First-principles data

crystal & case & functional & remark & log10(k_Eyring/s⁻¹) per bond at 80 °C with 1 mol/L etchant \\
\hline
aqueous cleavage of the P-O bond of PO(OH)2-OPO(OH)2 (a cluster model of phosphosilicate glass) by F⁻ & 3 further explicit waters, etchant at 1 mol/L, associative path & ωB97M-V/C-PCM//B3LYP-D4 & this method missed its lab check; the change with temperature is unreliable & -0.3 \\
the aqueous cleavage of the Ti-N bond of TiF3-NHTi(OH)3 (a cluster model of the oxidised surface of a nitride of Ti) by OH⁻ & 3 further explicit waters, etchant at 1 mol/L, hydrolysis & r2SCAN-D4/SMD//B3LYP-D4 & this method missed its lab check; the change with temperature is unreliable; rough, as its top isn't a saddle; the metal has fewer neighbors than in many solids, so may react far more easily than its film; the metal may hold too few waters; ωB97M-V's barriers on metals are below measured ones; forms with a further bridge, which can be much lower, were left out & 9.4 \\